{"formula": "β-Ga2O3", "sg": "C2/m", "case": "S on O's site, charge +1, spin 1/2, on the O site with 3 Ga at a mean 1.91 Å, about C1 symmetry, nucleus: Ga with 4 O at 1.82 to 1.87 Å, 2.98 Å from the atom with the most spin", "xc": "r2SCAN on HSE06 geometries", "remark": "this charge is never the stable one", "⁶⁹Ga nuclear quadrupole coupling eQV_zz/h [MHz]": 15.5, "net unpaired spin inside the atomic Voronoi polyhedron [electrons]": -0.004}
{"formula": "C-type yttria", "case": "nitrogen incorporated on the oxygen sublattice complexed with germanium incorporated on the yttrium sublattice (N_O–Ge_Y), in its lowest form at each charge", "xc": "r2SCAN", "remark": "not checked against measurements", "Ω_rel for q = +1 with E_F at the valence-band maximum [Å^3]": -8.4, "relaxation volume ΔV_rel of the +1 charge state, Fermi energy at the conduction band edge [Å^3]": -4.0}
{"formula": "amorphous 2:1:2 indium-gallium-zinc oxide", "case": "O atom (bonded to 1 In, 1 Ga and 2 Zn; 3.06 Å from the defect) at an O vacancy (charge 0; the missing O was bonded to 2 In and 1 Ga; nearest metals In at 1.5 Å, In at 2.0 Å, Ga at 2.1 Å, Ga at 3.2 Å and Zn at 3.4 Å)", "xc": "LAK on r2SCAN geometries", "remark": "such values missed their lab check; a learned potential made the glass", "nuclear quadrupole coupling constant C_Q of ¹⁷O [MHz]": 2.78}
{"formula": "hafnium monocarbide (HfC)", "sg": "Fm-3m, cubic", "case": "rhenium in an interstitial position (Re_i)", "xc": "PBEsol on r2SCAN geometries", "remark": "not checked against measurements", "heat of solution of Re from bulk rhenium [eV]": 10.14}